| formula | space group | case | method | remark | result |
|---|---|---|---|---|---|
| InGaZnO4 | P2/m | F on O's site next to Li on Zn's site, with its cations ordered, in its lowest form at each charge | HSE | the supercell may bias an open shell's anisotropy; not checked against measurements | strain derivative of the defect formation energy, dE_f/dε, for biaxial tension in the (001) plane, q = +2, EF at the VBM 65 meV/%; strain derivative of the defect formation energy under uniaxial tension along [100], charge state +2, Fermi level at the VBM -2 meV/% |
| Ta-substituted 2H-MoS2 (P63/mmc, 4.17% of Mo replaced, N_Ta = 7.7×10²⁰ cm⁻³) | - | layered bulk crystal, periodic neutral dopants, pristine r2SCAN+rVV10 cell, no SOC | HSE06 on r²SCAN+rVV10 geometries | not checked against measurements | ratio of free-hole concentration to dopant concentration 1; calculated forbidden energy gap of the dopant-free host 1.489 eV |
| gaseous CHClI⁺ | - | singlet, cation of: chloroiodomethyl radical | ωB97X-D3(BJ) | - | C-H internuclear distance 1.090 Å; C-Cl internuclear distance 1.623 Å; C-I internuclear distance 1.968 Å; Cl–C–H interatomic angle 117 °; Cl–C–I interatomic angle 125 °; H–C–I interatomic angle 119 ° |
| Cl atom transfer from adsorbed SiCl3F to the Si-terminated NiSi2(111) surface, leaving SiCl2F* | - | - | harmonic transition-state theory on r²SCAN+rVV10//rev-vdW-DF2 | the same calculation in rev-vdW-DF2 missed its lab check on barriers | log10 of the rate constant of the forward reaction in s⁻¹ at 200 °C 3.1; log10 of the rate constant of the forward reaction in s⁻¹ at 300 °C 4.6; log10 of the rate constant of the forward reaction in s⁻¹ at 400 °C 5.7; log10 kb (s⁻¹ per site, unit coverages) at 300 °C -4.3; log10 of the reactive uptake coefficient per gas-surface collision at T = 300 °C -8.3 |